DFT results

r²SCAN+rVV10 gives the reaction Si-H* + MoO2Cl2 → Si-MoO2Cl* + HCl (ligand exchange on a hydrogen-ended surface) on 4H-SiC(0001), with one H on each top Si atom (0.98 nm² cell) (remark: not checked against measurements; a spin crossing wasn't calculated; on the hexagonally stacked one of this polytype's two terraces; the saddle covers only part of the step) an Ea (relative to the adsorbed state) of 1.08 eV and a transition-state energy relative to the separated reactants of 0.81 eV.

HSE06-D3(BJ)//r²SCAN+rVV10 gives the reaction SiH4(g) → SiH3* + H* (dissociative adsorption) at two neighbouring rebonded atoms at a step's foot (bare Si and bare Si) on rebonded SB steps on clean Si(001)-(2×1) (4.73 nm² cell) (remark: r2SCAN+rVV10 missed its lab check on barriers; the steps were kept buckled, though a level form with spins is lower in some methods) an Ea (relative to the adsorbed state) of 0.18 eV and a transition-state energy relative to the separated reactants of -0.37 eV.

r²SCAN+rVV10 predicts that the reaction SiMe3Cl → SiMe3* + Cl* (SiMe3Cl = chlorotrimethylsilane) on amorphous HfO₂ surface bearing 6.7 OH groups per nm² (1.19 nm² cell) (remark: this method missed its lab check on barriers; a lower path may exist; one patch of a glass that a learned potential made) has an activation energy Ea referenced to the adsorbed state of 0.94 eV and a transition-state energy relative to the separated reactants of 0.09 eV.

r²SCAN+rVV10 predicts that the reaction O-GaEt2* + H2O → O-GaEt(OH)* + C2H6 (co-reactant's ligand exchange; following O-H* + GaEt3 → O-GaEt2* + C2H6; the grafted Ga is bonded to one O and one OH of the surface) on hydroxylated wurtzite ZnO(0001), OH_br density = 5.6 nm⁻² (br = bridging) (1.08 nm² cell) (remark: this method missed its lab check on barriers; a higher saddle may lie on the way; the barrier may be largely the molecule's release from another site; the polar slab has an unscreened field; the saddle covers only a later part of the step) has an Ea (relative to the adsorbed state) of 1.51 eV, a transition-state energy relative to the separated reactants of 0.07 eV and a backward barrier from the adsorbed products of 1.47 eV.